Simulation summary

crystal & functional & shortest Sc-C distance to the leaving ligand in the reactant [Å] & longest Sc-C distance to the leaving ligand in the reactant [Å] & total Wiberg-Mayer bond order to the leaving ligand & Bader charge on the leaving ligand in the reactant [e] & electronic dissociation energy to unrelaxed fragments [kJ/mol] \\
\hline
gas-phase reaction Sc(MeCp)3 → Sc(MeCp)2 + MeCp & PBE0-D3(BJ) & 2.497 & 2.650 & 0.96 & -0.61 & 392 \\